Simulation summary

DFT (r2SCAN) gives Li$_{5}$MgAu$_{6}$ (P2/m, monoclinic) an absorption cross section per particle volume (C$_{abs}$/V) for a small sphere immersed in water, 400 to 700 nm of 14 μm²/μm³ and an absorption cross section per particle volume (C$_{abs}$/V) for a small sphere immersed in water, 700 to 1350 nm of 2.9 μm²/μm³. DFT (r2SCAN) predicts that Fe2Ni5Cu (I4/mmm) has an absorption cross section per particle volume (C$_{abs}$/V) for a small sphere immersed in water, 400 to 700 nm of 12 μm²/μm³ and an absorption cross section per particle volume (C$_{abs}$/V) for a small sphere immersed in water, 700 to 1350 nm of 4.2 μm²/μm³. DFT (r2SCAN) gives Hf$_{3}$Rh$_{4}$Si$_{4}$ (Immm, orthorhombic) an absorption cross section per particle volume (C$_{abs}$/V) for a small sphere immersed in water, 400 to 700 nm of 13 μm²/μm³ and an absorption cross section per particle volume (C$_{abs}$/V) for a small sphere immersed in water, 700 to 1350 nm of 5.0 μm²/μm³. r2SCAN+rVV10 predicts that copper indium diselenide (P$\bar{4}$m2, tetragonal) has an absorption cross section per particle volume (C$_{abs}$/V) for a small sphere immersed in water, 400 to 700 nm of 8.2 μm²/μm³ and an absorption cross section per particle volume (C$_{abs}$/V) for a small sphere immersed in water, 700 to 1350 nm of 2.6 μm²/μm³. DFT (r2SCAN) predicts that Yb$_{2}$Pt$_{2}$Pb (P4/mbm, tetragonal) has an absorption cross section per particle volume (C$_{abs}$/V) for a small sphere immersed in water, 400 to 700 nm of 17 μm²/μm³ and an absorption cross section per particle volume (C$_{abs}$/V) for a small sphere immersed in water, 700 to 1350 nm of 5.2 μm²/μm³. DFT (r2SCAN) predicts that MgAg$_{6}$Zn$_{8}$ (R$\bar{3}$, rhombohedral) has an absorption cross section per particle volume (C$_{abs}$/V) for a small sphere immersed in water, 400 to 700 nm of 12 μm²/μm³ and an absorption cross section per particle volume (C$_{abs}$/V) for a small sphere immersed in water, 700 to 1350 nm of 2.0 μm²/μm³. DFT (r2SCAN) gives ZrCu$_{2}$Al$_{5}$ (I4/mmm, tetragonal) an absorption cross section per particle volume (C$_{abs}$/V) for a small sphere immersed in water, 400 to 700 nm of 11 μm²/μm³ and an absorption cross section per particle volume (C$_{abs}$/V) for a small sphere immersed in water, 700 to 1350 nm of 4.9 μm²/μm³. DFT (r2SCAN) gives ScHfAu$_{6}$ (Pmm2, orthorhombic) an absorption cross section per particle volume (C$_{abs}$/V) for a small sphere immersed in water, 400 to 700 nm of 19 μm²/μm³ and an absorption cross section per particle volume (C$_{abs}$/V) for a small sphere immersed in water, 700 to 1350 nm of 6.0 μm²/μm³. DFT (r2SCAN) gives Ta$_{2}$Ni$_{9}$Al (P4/mmm, tetragonal) an absorption cross section per particle volume (C$_{abs}$/V) for a small sphere immersed in water, 400 to 700 nm of 9.4 μm²/μm³ and an absorption cross section per particle volume (C$_{abs}$/V) for a small sphere immersed in water, 700 to 1350 nm of 2.2 μm²/μm³. DFT (r2SCAN) gives ZrMo (P4/nmm, tetragonal) an absorption cross section per particle volume (C$_{abs}$/V) for a small sphere immersed in water, 400 to 700 nm of 11 μm²/μm³ and an absorption cross section per particle volume (C$_{abs}$/V) for a small sphere immersed in water, 700 to 1350 nm of 4.1 μm²/μm³. DFT (r2SCAN) predicts that Mg2IrSi (P63/mmc) has an absorption cross section per particle volume (C$_{abs}$/V) for a small sphere immersed in water, 400 to 700 nm of 16 μm²/μm³ and an absorption cross section per particle volume (C$_{abs}$/V) for a small sphere immersed in water, 700 to 1350 nm of 4.8 μm²/μm³. r2SCAN+rVV10 predicts that Ba$_{4}$GaAs$_{4}$ (P4$_{2}$/nmc, tetragonal) has an absorption cross section per particle volume (C$_{abs}$/V) for a small sphere immersed in water, 400 to 700 nm of 9.9 μm²/μm³ and an absorption cross section per particle volume (C$_{abs}$/V) for a small sphere immersed in water, 700 to 1350 nm of 4.9 μm²/μm³. r2SCAN+rVV10 gives Y6SnGe2Te3 (C2/m) an absorption cross section per particle volume (C$_{abs}$/V) for a small sphere immersed in water, 400 to 700 nm of 14 μm²/μm³ and an absorption cross section per particle volume (C$_{abs}$/V) for a small sphere immersed in water, 700 to 1350 nm of 5.6 μm²/μm³. DFT (r2SCAN) predicts that Y2AgIn (P4/mmm) has an absorption cross section per particle volume (C$_{abs}$/V) for a small sphere immersed in water, 400 to 700 nm of 18 μm²/μm³ and an absorption cross section per particle volume (C$_{abs}$/V) for a small sphere immersed in water, 700 to 1350 nm of 5.2 μm²/μm³. r2SCAN+rVV10 gives Ti$_{2}$IrS$_{6}$ (C2/m, monoclinic) an absorption cross section per particle volume (C$_{abs}$/V) for a small sphere immersed in water, 400 to 700 nm of 10 μm²/μm³ and an absorption cross section per particle volume (C$_{abs}$/V) for a small sphere immersed in water, 700 to 1350 nm of 5.4 μm²/μm³. DFT (r2SCAN) gives ZrNi5Al2 (I4/mmm) an absorption cross section per particle volume (C$_{abs}$/V) for a small sphere immersed in water, 400 to 700 nm of 12 μm²/μm³ and an absorption cross section per particle volume (C$_{abs}$/V) for a small sphere immersed in water, 700 to 1350 nm of 4.4 μm²/μm³. DFT (r2SCAN) predicts that Pd5ZnIn2 (Pbam) has an absorption cross section per particle volume (C$_{abs}$/V) for a small sphere immersed in water, 400 to 700 nm of 22 μm²/μm³ and an absorption cross section per particle volume (C$_{abs}$/V) for a small sphere immersed in water, 700 to 1350 nm of 3.3 μm²/μm³. r2SCAN+rVV10 predicts that YAgBi$_{2}$ (P4/nmm, tetragonal) has an absorption cross section per particle volume (C$_{abs}$/V) for a small sphere immersed in water, 400 to 700 nm of 13 μm²/μm³ and an absorption cross section per particle volume (C$_{abs}$/V) for a small sphere immersed in water, 700 to 1350 nm of 5.9 μm²/μm³. DFT (r2SCAN) predicts that LaAu$_{2}$ZnSi (I$\bar{4}$m2, tetragonal) has an absorption cross section per particle volume (C$_{abs}$/V) for a small sphere immersed in water, 400 to 700 nm of 18 μm²/μm³ and an absorption cross section per particle volume (C$_{abs}$/V) for a small sphere immersed in water, 700 to 1350 nm of 5.2 μm²/μm³. DFT (r2SCAN) gives TiTa$_{2}$V$_{2}$B$_{6}$ (Cmmm, orthorhombic) an absorption cross section per particle volume (C$_{abs}$/V) for a small sphere immersed in water, 400 to 700 nm of 13 μm²/μm³ and an absorption cross section per particle volume (C$_{abs}$/V) for a small sphere immersed in water, 700 to 1350 nm of 4.8 μm²/μm³. DFT (r2SCAN) predicts that BaSr$_{3}$Al$_{8}$ (R3m, rhombohedral) has an absorption cross section per particle volume (C$_{abs}$/V) for a small sphere immersed in water, 400 to 700 nm of 18 μm²/μm³ and an absorption cross section per particle volume (C$_{abs}$/V) for a small sphere immersed in water, 700 to 1350 nm of 5.0 μm²/μm³. DFT (r2SCAN) gives SrCu$_{4}$Si$_{2}$ (Cmmm, orthorhombic) an absorption cross section per particle volume (C$_{abs}$/V) for a small sphere immersed in water, 400 to 700 nm of 23 μm²/μm³ and an absorption cross section per particle volume (C$_{abs}$/V) for a small sphere immersed in water, 700 to 1350 nm of 8.1 μm²/μm³. DFT (r2SCAN) predicts that Zr$_{3}$O$_{2}$ (R$\bar{3}$c, rhombohedral) has an absorption cross section per particle volume (C$_{abs}$/V) for a small sphere immersed in water, 400 to 700 nm of 15 μm²/μm³ and an absorption cross section per particle volume (C$_{abs}$/V) for a small sphere immersed in water, 700 to 1350 nm of 4.0 μm²/μm³. DFT (r2SCAN) gives V$_{5}$FeIr$_{4}$ (P4/mmm, tetragonal) an absorption cross section per particle volume (C$_{abs}$/V) for a small sphere immersed in water, 400 to 700 nm of 7.7 μm²/μm³ and an absorption cross section per particle volume (C$_{abs}$/V) for a small sphere immersed in water, 700 to 1350 nm of 4.1 μm²/μm³. DFT (r2SCAN) predicts that LaCu$_{2}$Sn$_{2}$ (P4/nmm, tetragonal) has an absorption cross section per particle volume (C$_{abs}$/V) for a small sphere immersed in water, 400 to 700 nm of 16 μm²/μm³ and an absorption cross section per particle volume (C$_{abs}$/V) for a small sphere immersed in water, 700 to 1350 nm of 7.0 μm²/μm³. DFT (r2SCAN) predicts that Ca2Au3AlGe4 (P-4m2) has an absorption cross section per particle volume (C$_{abs}$/V) for a small sphere immersed in water, 400 to 700 nm of 14 μm²/μm³ and an absorption cross section per particle volume (C$_{abs}$/V) for a small sphere immersed in water, 700 to 1350 nm of 6.8 μm²/μm³. DFT (r2SCAN) gives Mn$_{2}$TaGa (Fm$\bar{3}$m, cubic) an absorption cross section per particle volume (C$_{abs}$/V) for a small sphere immersed in water, 400 to 700 nm of 12 μm²/μm³ and an absorption cross section per particle volume (C$_{abs}$/V) for a small sphere immersed in water, 700 to 1350 nm of 4.6 μm²/μm³. DFT (r2SCAN) predicts that Zr$_{3}$Ga$_{2}$ (P4/mbm, tetragonal) has an absorption cross section per particle volume (C$_{abs}$/V) for a small sphere immersed in water, 400 to 700 nm of 17 μm²/μm³ and an absorption cross section per particle volume (C$_{abs}$/V) for a small sphere immersed in water, 700 to 1350 nm of 7.2 μm²/μm³. DFT (r2SCAN) predicts that Sc$_{2}$Cd$_{2}$C (R$\bar{3}$m, rhombohedral) has an absorption cross section per particle volume (C$_{abs}$/V) for a small sphere immersed in water, 400 to 700 nm of 18 μm²/μm³ and an absorption cross section per particle volume (C$_{abs}$/V) for a small sphere immersed in water, 700 to 1350 nm of 4.5 μm²/μm³. DFT (r2SCAN) predicts that BaZn$_{9}$Al$_{2}$ (I4$_{1}$/amd, tetragonal) has an absorption cross section per particle volume (C$_{abs}$/V) for a small sphere immersed in water, 400 to 700 nm of 8.5 μm²/μm³ and an absorption cross section per particle volume (C$_{abs}$/V) for a small sphere immersed in water, 700 to 1350 nm of 2.5 μm²/μm³. DFT (r2SCAN) predicts that Y4Mg7Si6 (C2/m) has an absorption cross section per particle volume (C$_{abs}$/V) for a small sphere immersed in water, 400 to 700 nm of 12 μm²/μm³ and an absorption cross section per particle volume (C$_{abs}$/V) for a small sphere immersed in water, 700 to 1350 nm of 4.5 μm²/μm³. DFT (r2SCAN) predicts that Sc$_{4}$NiRh (C2/c, monoclinic) has an absorption cross section per particle volume (C$_{abs}$/V) for a small sphere immersed in water, 400 to 700 nm of 17 μm²/μm³ and an absorption cross section per particle volume (C$_{abs}$/V) for a small sphere immersed in water, 700 to 1350 nm of 6.7 μm²/μm³.